DFT results

compound; space group; system; theory; remark; result
In2Al; P4/mmm; -; rev-vdW-DF2; doubtful; average electron speed at the Fermi level 9.952 10⁵ m/s
AuInPd2; P4mm; -; PBEsol; doubtful; average electron speed at the Fermi level 7.347 10⁵ m/s
NiF3; Pm-3m; constrained to the TiF3 lattice; r²SCAN+rVV10; -; "average electron speed at the Fermi level 1.368 10⁵ m/s; spin polarisation in the vicinity of the Fermi level -71.29 %"
L12 Pd3Ag; -; (001)-plane biaxial strain: -2.25%, cell clamped out of plane; HSE06; doubtful; average electron speed at the Fermi level 4.099 10⁵ m/s
In2Te; P-3m1; -; WC; doubtful; average electron speed at the Fermi level 7.177 10⁵ m/s
WTa; Fd-3m; -; r2SCAN; doubtful; average electron speed at the Fermi level 6.720 10⁵ m/s
NiAs-type TiSe; -; (11-20)-plane biaxial strain: +2%, cell clamped out of plane; LDA; doubtful; average electron speed at the Fermi level 2.262 10⁵ m/s
Y2PdAg; P4/mmm; -; LDA; doubtful; average electron speed at the Fermi level 4.649 10⁵ m/s
VPt3; Pm-3m; ε_[111] = +1%, uniaxial; MN15-L; doubtful; average electron speed at the Fermi level 2.930 10⁵ m/s
Pd2Al; I4/mmm; -; PBEsol; doubtful; average electron speed at the Fermi level 7.662 10⁵ m/s
In; P63/mmc; initial structure: P63/mmc; sX-LDA; doubtful; average electron speed at the Fermi level 13.47 10⁵ m/s
Ag2InGa; P4/mmm; constrained to the Mg2InGa lattice; HSE06; doubtful; average electron speed at the Fermi level 11.27 10⁵ m/s
Lu2RhNi; P4/mmm; -; LDA; -; average electron speed at the Fermi level 5.411 10⁵ m/s
SnCdS2; P3m1; on the lattice of SnHgS2; PBEsol; doubtful; average electron speed at the Fermi level 3.343 10⁵ m/s
TaNbAu2; P4/mmm; constrained to the TaNbPd2 lattice; PBEsol; doubtful; average electron speed at the Fermi level 4.430 10⁵ m/s
AgAuIn2; P4/mmm; under an applied pressure of 10 GPa; WC; doubtful; average electron speed at the Fermi level 10.42 10⁵ m/s
Mg3Cd; Pm-3m; -; HSE06; doubtful; average electron speed at the Fermi level 10.46 10⁵ m/s
Ga3Al; Pm-3m; -; PBEsol; doubtful; average electron speed at the Fermi level 11.63 10⁵ m/s
Cu2GaSi; P4/mmm; constrained to the Ni2GaSi lattice; r2SCAN; doubtful; average electron speed at the Fermi level 8.832 10⁵ m/s
AuLi3; Pm-3m; -; MS-B86bl; doubtful; average electron speed at the Fermi level 7.284 10⁵ m/s
RuCuAl2; R3m; constrained to the AgCuAl2 lattice; optB86b-vdW; doubtful; average electron speed at the Fermi level 4.672 10⁵ m/s
LuCoC2; Amm2; shear strain of +2.25% between the [001] and [010] directions; SCAN+rVV10; doubtful; average electron speed at the Fermi level 2.577 10⁵ m/s
CdNbNi2; P4/mmm; on the lattice of CdNbPt2; PBEsol; doubtful; average electron speed at the Fermi level 3.676 10⁵ m/s
Ti3Te; Pm-3m; -; LDA; doubtful; average electron speed at the Fermi level 2.670 10⁵ m/s